DFT results

crystal; symmetry; system; theory; result
Li₄OBr₂; I4/mmm; -; DFT (LDA); "min. optical phonon freq. at Γ (imag. as negative) 92.34 cm^-1; average ε_∞ 3.665; static refractive index n(0) averaged over directions 1.914; optical birefringence (extraordinary minus ordinary) 0.003"
calcium titanium sulfide (Ca₆TiS₈); Fm3̄m; -; hybrid DFT (HSE06); min. optical phonon freq. at Γ (imag. as negative) 106.7 cm^-1
AgAl₃As₂Te₂; P4̄m2; under biaxial strain of +0.8% in the (100) plane; DFT-PBEsol; min. optical phonon freq. at Γ (imag. as negative) 32.36 cm^-1
W₂Mo₂S₇Se; P3m1; -; HSE06+D3(BJ); min. optical phonon freq. at Γ (imag. as negative) 24.06 cm^-1
cesium indium iodide (CsInI₂); R3̄m; -; DFT (r2SCAN); "min. optical phonon freq. at Γ (imag. as negative) 30.20 cm^-1; average ε_∞ 3.808; static refractive index n(0) averaged over directions 1.952; optical birefringence (extraordinary minus ordinary) -0.115"
Sn5S3Se2; R-3m; on the lattice of Pb5S3Se2; DFT-PBEsol; min. optical phonon freq. at Γ (imag. as negative) -73.42 cm^-1
Cu2ZnSiSe2Te2; Fmm2; -; DFT-PBEsol; min. optical phonon freq. at Γ (imag. as negative) 50.88 cm^-1
manganese platinum germanide (Mn₂PtGe); P4/mmm; under uniaxial strain of -2.4% in the [100] direction; HSE12; min. optical phonon freq. at Γ (imag. as negative) 90.98 cm^-1